[r2SCAN] Ga₂CuAgTe₃S (No. 8), +3% biaxial strain in the (001) plane: strain energy per atom = 8.890 meV per atom, average in-plane stress (tensile positive) = 1.732 GPa
[MACE-MPA-0 (machine-learned potential)] AuBaO₂ (No. 194), +3.38% shear strain between [0001] and [11-20]: strain energy per atom = 0.612 meV per atom, shearing stress = 0.238 GPa
[CHGNet 0.3.0 (machine-learned potential)] CuNiSb₂ (No. 164), -1% biaxial strain in the (11-20) plane: strain energy per atom = 0.657 meV per atom, average in-plane stress (tensile positive) = -0.556 GPa
[r2SCAN] ZnSr₂O₂Br₂ (No. 12), -0.5% biaxial strain in the (100) plane: strain energy per atom = 0.234 meV per atom, average in-plane stress (tensile positive) = -0.343 GPa
[PET-OMAD-S (machine-learned potential)] ordered In₀.₂₅Ga₀.₇₅N (No. 38), +2% biaxial strain in the (001) plane: strain energy per atom = 6.158 meV per atom, average in-plane stress (tensile positive) = 3.870 GPa
[PET-MAD-S 1.6 (machine-learned potential)] BiMgBaF (No. 129), -1% biaxial strain in the (001) plane: strain energy per atom = 1.066 meV per atom, average in-plane stress (tensile positive) = -0.645 GPa
[PET-MAD-S 1.6+D3(BJ) (machine-learned potential)] AlWO₄ (No. 12), +4.5% shear strain between [100] and [010]: strain energy per atom = 9.543 meV per atom, shearing stress = 6.960 GPa
[PBEsol] BeHgZnS3 (Imm2), -0.75% biaxial strain in the (100) plane: strain energy per atom = 0.948 meV per atom, average in-plane stress (tensile positive) = -1.058 GPa
[r2SCAN] Al₃AgAs₂Te₂ (No. 115), +1.6% biaxial strain in the (100) plane, other dimensions held: strain energy per atom = 5.880 meV per atom, average in-plane stress (tensile positive) = 2.131 GPa
[PBEsol] AlBAs₂ (No. 115), -3% biaxial strain in the (100) plane: strain energy per atom = 23.00 meV per atom, average in-plane stress (tensile positive) = -6.675 GPa
[r2SCAN] Cs₂SeI₄ (No. 139), +3% biaxial strain in the (001) plane: strain energy per atom = 3.275 meV per atom, average in-plane stress (tensile positive) = 0.306 GPa
[PET-OMat-S+D3(BJ) (machine-learned potential)] RuLaBa₂O₆ (No. 148), +1% uniaxial strain along [0001] (remark: not the ground state): strain energy per atom = 0.486 meV per atom, uniaxial stress (+ tensile, − compressive) = 0.974 GPa